Calculated properties

- outward migration of fluorine at the aluminum-terminated θ-CuAl2(001) surface, θ_F = 9.6 nm⁻² (7 atoms/cell), least-bound atom, IS: lowest minimum at depth 2.15–5 Å, FS: lowest subsurface minimum at depth ≤ 2.15 Å, rest of the adlayer still adsorbed: BEEF-vdW + harmonic transition-state theory on rescaled rev-vdW-DF2 geometries and vibrations (remark: not checked against measurements; the layer reconstructs the surface, and other reconstructions may be lower; a whole plane shifted sideways, so it may depend on the slab's size; the saddle leads to a state with a displaced host atom) log₁₀(k/s⁻¹) at 200 °C 8.4, log₁₀(k/s⁻¹) at 300 °C 9.1, log₁₀(k/s⁻¹) at 400 °C 9.7
- gas-phase oxidative addition Ru(cod)(CO)2 + CH3CH2I → Ru(C2H5)(cod)I(CO)2, cod: 1,5-cyclooctadiene: ωB97X-D3(BJ) ΔS_rxn at 298 K and 1 bar -196.9 J/(mol K), ZPE contribution to the enthalpy of reaction 9.0 kJ/mol
- regular Ga atom (as a self-trapping site) near the interface of amorphous Al2O3 on amorphous InGa3Zn2O8, d = 4.1 Å from interface 1 into a-InGa3Zn2O8, local coordination 4 × O: hybrid DFT (HSE06) (remark: one site in one model) net spin polarization N↑ − N↓ in charge state 0 0.00 μB
- 4H-carborundum (space group P63mc, #186), fluorine–arsenic defect pair (FC–AsSi), 4H polytype, charge +1, spin 1/2, on the hexagonal site of Si and the quasi-cubic site of C, about C1 symmetry, nucleus: Si with 4 C at 1.88 to 1.90 Å, 3.11 Å from the atom with the most spin: hybrid DFT (HSE06) (remark: the isotropic part lacks core polarization) smallest-magnitude principal value of the ²⁹Si hyperfine tensor -24.2 MHz, intermediate-magnitude principal value of the ²⁹Si hyperfine tensor -24.7 MHz, largest-magnitude principal component of A(²⁹Si) -30.6 MHz
- sulfur-doped SiGe (F-43m) with a dopant concentration of 3.7×10²⁰ atoms/cm³ (1.56% of the germanium replaced), periodically doped ordered alloy, neutral dopants in the -43m-symmetric configuration, cell held at the pristine r2SCAN size and shape, no spin-orbit interaction: TASK on r²SCAN geometries (remark: not checked against measurements; another form is close in energy, and other methods may prefer it; its carriers are neither clearly free nor bound) VBM shift upon doping, with host-core alignment -0.049 eV, band-unfolding weight of the VBM state 97 %, S-projected weight of the valence-band edge 0.6 %
- α-cristobalite SiO2(101) with 4.9 single silanols per nm², band of the antisymmetric B-Cl stretch of Cl bonded to B (mixed with the skeletal bend at B bonded to two Cl and O; one mode per cell) at the reacting site after the step O-H* + BCl3 → O-BCl2* + HCl, 1.6 nm² cell: r²SCAN+rVV10 (remark: such values missed their lab check in r2SCAN+rVV10; the product may have lower forms) harmonic vibrational frequency 924 cm^-1, ω_harm (D in place of H) 915 cm^-1
- reaction of HfF4 with HBr to form HfBrF3 and HF in the gas phase: transition-state theory with Eckart tunneling on ωB97M-V//ωB97X-D3(BJ) (remark: this method missed its lab check on rates) log10 of the per-collision reaction probability at 100 °C in the high-pressure limit -5.6, log10 of the per-collision reaction probability at 200 °C in the high-pressure limit -5.1, log10 of the per-collision reaction probability at 300 °C in the high-pressure limit -4.8, log10 of the per-collision reaction probability at 400 °C in the high-pressure limit -4.5
- beta-gallium sesquioxide, vanadium at the gallium position, most stable geometry for each charge state: hybrid DFT (HSE06) (remark: the supercell may bias an open shell's anisotropy; not checked against measurements) gradient of formation energy against tensile biaxial strain, (001) plane, charge +1, p-type limit (E_F at VBM) 22 meV/%, ∂E_form/∂ε for [100] uniaxial loading with free lateral relaxation, tensile strain positive, charge +1, Fermi energy at the VBM 20 meV/%
- the intermediate in the aqueous oxidation of the Si-C bond of Si(OSiH3)(OH)2-CH3 (a cluster model of a low-k organosilicate) by HO2⁻, 3 further explicit waters, etchant at 1 mol/L, multistep oxidation; at this point: adduct: ωB97M-V/SMD//B3LYP-D4 WBI of the Si–C bond to the leaving group 0.76, IAO partial charge of the central Si 1.76 e, leaving-carbon IAO charge -0.92 e
- baddeleyite-type hafnium(IV) oxide, niobium–fluorine defect pair (NbHf–FO), charge 0, spin 1, on the O site with 3 Hf at a mean 2.08 Å, about C1 symmetry, nucleus: Hf with 7 O at 2.04 to 2.26 Å, 3.33 Å from the atom with the most spin: hybrid DFT (HSE06) spin density integrated over the atom's Voronoi cell 0.009 electrons, d-orbital spin population in the atom's PAW sphere 0.007 electrons
- amorphous HfOF2 (a-HfOF2), ligand transfer F* + Al(CH3)3 → CH3* + AlF(CH3)2, which hands CH3 to a top Hf atom (originally bonded to 6 F), simulation cell with a 1.39 nm² cross-section parallel to the surface: transition-state theory on RPBE//r²SCAN+rVV10 (remark: r2SCAN+rVV10 missed its lab check on barriers; a higher saddle may lie on the way; one site of one small amorphous model; the barrier may be largely the molecule's release from another site) base-10 logarithm of the forward rate per unoccupied site in s⁻¹, from the gas at 1 Torr, 250 °C -5.6, base-10 logarithm of the forward rate per unoccupied site in s⁻¹, from the gas at 1 Torr, 350 °C -4.9
- bare, unpassivated (10-10) GaN, C atom (bonded to 3 H and O) of intact adsorbed MeOH, coverage = 1.01/nm2: r²SCAN ΔSCF on r²SCAN+rVV10 geometries (remark: its lab check passed, but had no case like this; at best metastable, as a reacted form is lower) C 1s binding energy (referenced to the vacuum level of the adsorbate-free surface, calibrated to one measured line) 292.16 eV
- substrate-free (100) film of beta-Ga2O3 (C2/m) made up of 6 cationic layers, clean 2×1 slab cell, 1 In replacing Ga per 35 Å² cell, dopants one cation layer below the surface, indices w.r.t. the 12.2 × 3.0 × 5.8 Å cell: r²SCAN+rVV10 (remark: not checked against measurements) solution energy (taking up bixbyite In2O3 and giving off β-Ga2O3) 0.296 eV per In, change in vacuum-level discontinuity on dopant incorporation (surface near the dopants minus remote surface) -0.17 eV
- hafnium zirconate (HfZrO4) (space group Pc, #7), oxygen interstitial (O_i), spin-polarized, total moment 1 μB at charge state -1 and 0 μB at charge state -2: HISS (remark: one charge is never the lowest (negative U)) mass-weighted atomic displacement between the relaxed -1 and -2 charge states 3.42 amu^½ Å, maximum atomic displacement between charge states -1 and -2 0.30 Å
- amorphous indium-zinc oxide (1:3 In:Zn), O atom (neighbours Zn at 1.92 Å (which has 4 O), Zn at 1.96 Å (3 O), In at 2.12 Å (5 O), Zn at 2.27 Å (3 O); 2.71 Å from the defect) at interstitial H (charge -1; as H on metal; nearest metals Zn at 1.6 Å, Zn at 1.7 Å, In at 3.0 Å, Zn at 3.0 Å and In at 3.1 Å): LAK on r²SCAN geometries (remark: such values missed their lab check; a learned potential made the glass; the structure isn't a minimum in HSE06; usually not the lowest form at this charge) C_Q(¹⁷O) 3.32 MHz, quadrupolar asymmetry parameter η_Q 0.50
- bare Rh(111), band of the symmetric Rh-C stretch of CH3 bonded to two Rh (one mode per cell) at the reacting site before the step Me* + H* → CH4 (earlier: CH4 dissociates at a bond to H), 1.0 nm² cell: r²SCAN+rVV10 average length of the stretching bonds 2.142 Å, Cartesian IFC between the bonded atoms in the bond direction 4.9 eV/Å²